Computed values

## HfCoNiSi2 in I-4m2
vdW-DF-C09 results
average volume per atom: 13.3 Å3/atom

## MgHgBeS3 in Imm2, -4.5% biaxial strain in the (001) plane
r2SCAN+rVV10 results
strain-induced change in total energy: 22.34 meV/atom
mean in-plane normal stress in the tension-positive convention: -4.089 GPa

## RbLiSnCl6 in P312, at 4 GPa
r2SCAN+D3(BJ) results
calculated band gap: 3.45 eV

## Cd3MgSTe3 in R3m
r2SCAN results
lowest Γ-point phonon frequency excluding acoustic modes (imaginary reported as negative): 23.73 1/cm
directionally averaged lattice thermal conductivity κ_L at room temperature: 4.095 W m-1 K-1
lattice contribution to the thermal conductivity normal to the c axis at room temperature: 4.378 W m-1 K-1
Tr(κ_L)/3 at room temperature with zero isotopic mass variance: 4.171 W m-1 K-1

## GaAl5P3As3 in Pmm2
PET-OMAD-S (machine-learned potential) results
formation energy: -0.47 eV/atom

## YScIn2N4 in P2/m, under biaxial strain of -1.2% in the (001) plane
r2SCAN results
strain-induced change in total energy: 5.124 meV/atom
mean in-plane normal stress in the tension-positive convention: -5.148 GPa

## PdNiSi2 in Pmm2
r2SCAN results
density of states within about 0.2 eV of the Fermi energy: 0.269 states/eV per atom
average electron speed at the Fermi level: 6.522 10⁵ m/s
ħω_p (directional average): 5.324 eV
ρ_0λ averaged over transport directions: 13.37 10⁻¹⁶ Ω m²

## NaBaBi in P4/nmm
B3PW91 results
calculated minimum direct band gap: 1.417 eV

## Sn2SSe3 in Pm
rVV10 results
lowest Γ-point phonon frequency excluding acoustic modes (imaginary reported as negative): 56.83 1/cm

## ZnAlPSe in R3m, under biaxial strain of +2.4% in the (0001) plane, other dimensions fixed
PET-OMAD-S (machine-learned potential) results
strain-induced change in total energy: 12.88 meV/atom
mean in-plane normal stress in the tension-positive convention: 3.833 GPa

## AlZrZn2 in Amm2
LDA results
density of states within about 0.2 eV of the Fermi energy: 0.517 states/eV per atom
average electron speed at the Fermi level: 4.642 10⁵ m/s

## MgCd2AsClI2 in Pm
PET-MAD-S 1.6 (machine-learned potential) results
formation energy: -0.93 eV/atom